Simulation summary

MoO2Br2(a) → MoO2Br(a) + Br(a) on Si-terminated Mo3Si(110) predosed to a coverage of 11.8 O atoms/nm², periodic surface cell of 1.35 square nanometres by harmonic transition-state theory on rev-vdW-DF2 (remark: this method missed its lab check on clean surfaces' barriers; the surface itself rearranges; the layer rearranges into a higher form than its reference, and a lower one may exist; the layer has a lower arrangement that the search missed; the saddle has no imaginary mode on a rigid slab) → log10 of the forward rate constant in s⁻¹ (200 °C) 8.8, log10 of the forward rate constant in s⁻¹ (300 °C) 9.5, log10 of the forward rate constant in s⁻¹ (400 °C) 9.9
Al(CH2CHCH2)(N(CH3)2)* decomposition to Al(CH2CHCH2)* and N(CH3)2* on the aluminum-terminated (10-11) surface of Ni2Al3 by harmonic transition-state theory on RPBE//rev-vdW-DF2 → log10 of the forward rate constant in s⁻¹ (200 °C) 5.2, log10 of the forward rate constant in s⁻¹ (300 °C) 6.6, log10 of the forward rate constant in s⁻¹ (400 °C) 7.6, log10 of the backward rate constant in s⁻¹ (300 °C, per site at unit coverages) 7.0